Compound  Symmetry  System  Method  Result
Pd5CdP  P4/mmm  Se substituting for P, 1 in 4  r2SCAN  density of states within about 0.4 eV of the Fermi energy 0.327 states/eV per atom
trigonal V<sub>10</sub>Ge<sub>7</sub>  P-31m, trigonal  -  r2SCAN+SOC  density of states within about 0.4 eV of the Fermi energy 0.726 states/eV per atom
tetragonal V<sub>3</sub>Cr  P4/mmm, tetragonal  Cr-site Fe (Fe<sub>Cr</sub>), substitution level 1/8  r2SCAN  density of states within about 0.4 eV of the Fermi energy 1.267 states/eV per atom
orthorhombic Ni<sub>2</sub>InSn  Pmm2, orthorhombic  -  optB86b-vdW  density of states within about 0.4 eV of the Fermi energy 0.519 states/eV per atom
MgTaIr2  P4/mmm  neutral Ta-on-Ir antisite, 32-atom cell  OFR2  density of states within about 0.4 eV of the Fermi energy 0.587 states/eV per atom
β-Ti<sub>3</sub>Au  Pm-3n, cubic  Au-site Sc (Sc<sub>Au</sub>), substitution level 1/8  r2SCAN  density of states within about 0.4 eV of the Fermi energy 1.128 states/eV per atom
Be3CuSe2Te2  C2  -  PBEsol  density of states within about 0.4 eV of the Fermi energy 0.448 states/eV per atom; energy of mixing ΔE<sub>mix</sub> (reference states: Be<sub>2</sub>SeTe and Cu<sub>2</sub>SeTe, both in space group I-42d) 42.00 meV per atom
cubic Rh<sub>7</sub>Ga  Fm-3m, cubic  Ga-site Zn (Zn<sub>Ga</sub>), substitution level 1/4  r2SCAN  density of states within about 0.4 eV of the Fermi energy 0.987 states/eV per atom
tetragonal Ti<sub>2</sub>WCu  P4/mmm, tetragonal  neutral Ti-on-Cu antisite defect (Ti<sub>Cu</sub>), 32 atoms/cell  HSE06  density of states within about 0.4 eV of the Fermi energy 0.756 states/eV per atom
tetragonal Ba<sub>2</sub>Au<sub>4</sub>Zn<sub>3</sub>Ga  P-4m2, tetragonal  neutral Au-on-Zn antisite defect (Au<sub>Zn</sub>) (5-fold site), 30 atoms/cell  HSE06  density of states within about 0.4 eV of the Fermi energy 0.377 states/eV per atom
tetragonal ScRu<sub>2</sub>Ga<sub>2</sub>  P4/mbm, tetragonal  -  r2SCAN  density of states within about 0.4 eV of the Fermi energy 0.373 states/eV per atom
Sc3CoCu2  Cmmm  W substituting for Sc (8-fold site), 8.33% W  PBEsol  density of states within about 0.4 eV of the Fermi energy 0.763 states/eV per atom; net magnetic moment of the simulation cell (spin only) 0.000 Bohr magnetons; maximum local spin moment 0.000 Bohr magnetons